Simulation summary

| Compound | Space group | Functional | Remark | Result |
|---|---|---|---|---|
| Co2YZr2 | I4/mmm, no. 139 | DFT-r2SCAN | - | plasma frequency ωp 3.27 eV; rms Fermi velocity ⟨v_F²⟩^(1/2) 3.80 ×10⁵ m/s; figure of merit ρ0λ 18.5 ×10⁻¹⁶ Ω m²; lowest free-carrier plasma energy 3.01 eV; ωp,max 3.40 eV; best-axis ρλ 17.7 ×10⁻¹⁶ Ω m² |
| CuPt2W | P4/mmm, no. 123 | DFT-r2SCAN | - | plasma frequency ωp 5.89 eV; rms Fermi velocity ⟨v_F²⟩^(1/2) 6.34 ×10⁵ m/s; figure of merit ρ0λ 10.1 ×10⁻¹⁶ Ω m²; lowest free-carrier plasma energy 5.43 eV; ωp,max 6.11 eV; best-axis ρλ 9.59 ×10⁻¹⁶ Ω m² |
| CdHg2La | Fm-3m, no. 225 | DFT-r2SCAN | - | 400–700 nm absorption cross section per volume of a sphere in water in the small-particle limit 22 μm²/μm³; 700–1350 nm absorption cross section per volume of a sphere in water in the small-particle limit 3.2 μm²/μm³ |
| CoRhTi2 | Fm-3m, no. 225 | DFT-r2SCAN | - | imaginary dielectric function ε2 (interband only) at 3 eV 24; imaginary dielectric function ε2 (interband only) at 5 eV 12 |
| CrCu2Se4 | I-42m, no. 121 | r2SCAN+rVV10 | - | electron density-of-states effective mass 1.6 m_0; electron effective density of states (Nc) at 300 K 4.9e+19 cm^-3; energy difference between the first and second conduction bands 0.04 eV; hole effective mass mh* 0.79 m_0; density-of-states mass md* for holes 2.6 m_0; hole effective density of states (Nv) at 300 K 1e+20 cm^-3 |
| Fr2PbF4 | I4/mmm | DFT-HSE06 | - | calculated band gap 4.46 eV |
| Zr2AlC MAX phase | P63/mmc | DFT-r2SCAN | metallic, and in good metals electrons carry most of the heat | electronic contribution to the thermal conductivity at 300 K (Wiedemann–Franz law) 32 W/m·K; bulk modulus divided by modulus of rigidity 1.34; compressional wave velocity 7.04 km s⁻¹; transverse speed of sound 4.30 km s⁻¹; Debye velocity 4.75 km s⁻¹; Debye characteristic temperature 546 K; minimum phonon thermal conductivity 1.3 W/m·K |
| Al5HfPd6 | Immm, no. 71 | DFT-r2SCAN | - | mean net atomic charge of Hf from Bader analysis 1.77 e; mean net atomic charge of Pd from Bader analysis -1.67 e; mean net atomic charge of Al from Bader analysis 1.65 e |
| Ba4CN4 | Pnma, no. 62 | DFT-r2SCAN | - | average volume of barium atoms by Bader partitioning 27.6 Å^3; average volume of carbon atoms by Bader partitioning 6.6 Å^3; average volume of nitrogen atoms by Bader partitioning 20.2 Å^3 |
| F6K2O3Ta2 | Pnma, no. 62 | DFT-r2SCAN | - | electron density-of-states effective mass 9.7 m_0; electron effective density of states (Nc) at 300 K 7.6e+20 cm^-3; energy difference between the first and second conduction bands 0.00 eV; hole effective mass mh* 1.8 m_0; density-of-states mass md* for holes 8.1 m_0; hole effective density of states (Nv) at 300 K 5.7e+20 cm^-3 |
| GeNi2Sc | P6_3/mmc, no. 194 | DFT-r2SCAN | - | Vzz at the Sc nucleus -1.81 ×10²¹ V/m²; (Vxx − Vyy)/Vzz at the Sc site 0.00; Sc quadrupolar coupling constant CQ (absolute value) 9.64 MHz; highest nuclear quadrupole resonance frequency of scandium 2.07 MHz; Vzz at the Ni nucleus -3.17 ×10²¹ V/m²; (Vxx − Vyy)/Vzz at the Ni site 0.00 |
| Ba2InO6Pa | Fm-3m, no. 225 | DFT-HSE06 | - | calculated band gap 5.23 eV |